DFT results

crystal	system	functional	remark	result
bare W(110) slab	HfCl4 adsorbed on a full inhibitor layer of (dimethylamino)dimethyl(3,3,3-trifluoropropyl)silane (bound by SiMe2(C2H4CF3)(NMe2) → SiC6H13NF3* + CH3*; 1.3 per nm²), less one molecule per cell,, 1.48 nm² cell	transition-state theory on optB88-vdW//r²SCAN+rVV10	not checked against measurements; with estimated vibrations	E_a(molecular desorption, 250 °C) in the Arrhenius rate law 2.57 eV; lg(k_des/s⁻¹), molecular desorption, T = 150 °C -12.3; lg(k_des/s⁻¹), molecular desorption, T = 250 °C -6.4; lg(k_des/s⁻¹), molecular desorption, T = 350 °C -2.5
a-SiO2 slab with 4.1 surface OH per nm²	tricarbonyl(trimethylenemethane)ruthenium adsorbed on a full inhibitor layer of phenylphosphonic acid (bound by PhPO3H2 + OH* → PC6H6O3* + H2O; 3.4 per nm²), 1.45 nm² cell	transition-state theory on r²SCAN+rVV10	not checked against measurements; one patch of a glass that a learned potential made; the slab has a lower form; with estimated vibrations	E_a(molecular desorption, 250 °C) in the Arrhenius rate law 0.47 eV; log10 of the prefactor of molecular desorption in s⁻¹ at 250 °C 17.6; lg(k_des/s⁻¹), molecular desorption, T = 150 °C 11.9; lg(k_des/s⁻¹), molecular desorption, T = 250 °C 13.0